the study of adsorption in HSE06 (starting from r2SCAN+rVV10's structures) predicts that the (100) orthorhombic Mg$_2$CdTeSe$_2$ surface (space group No. 44) (slab: large) has an adsorption energy of CO by HSE06 of -0.39 eV.

the study of adsorption in HSE06 (starting from r2SCAN's structures) predicts that the (110) tetragonal ordered LiIn$_{0.5}$Al$_{0.5}$Te$_2$ surface (space group No. 82) has an adsorption energy of CO by HSE06 of -0.34 eV.

the study of adsorption in HSE06 (starting from r2SCAN+rVV10's structures) predicts that the (011) orthorhombic Cu$_2$ZnIn$_2$S$_5$ surface (space group No. 20) (slab: large) has an adsorption energy of CO by HSE06 of -0.46 eV.

the study of adsorption in HSE06 (starting from r2SCAN's structures) gives the (100) cubic AgS$_2$ surface (space group No. 205) an adsorption energy of CO by HSE06 of -0.59 eV.

the study of adsorption in HSE06 (starting from r2SCAN's structures) gives the (110) monoclinic TiGe$_2$O$_6$ surface (space group No. 15) an adsorption energy of CO by HSE06 of -0.15 eV.

the study of adsorption in HSE06 (starting from r2SCAN+rVV10's structures) gives the (11$\bar{2}$0) rhombohedral RbUI$_6$ surface (space group No. 148) an adsorption energy of CO by HSE06 of 0.12 eV.

the study of adsorption in HSE06 (starting from r2SCAN+rVV10's structures) predicts that an Ag₂ZnSnTeS₃(010) slab (space group Cm) has an adsorption energy of CO by HSE06 of -0.24 eV.

the study of adsorption in HSE06 (starting from r2SCAN's structures) gives the (100) tetragonal VRu$_4$Ga$_3$ surface (space group No. 139) an adsorption energy of CO by HSE06 of -2.375 eV.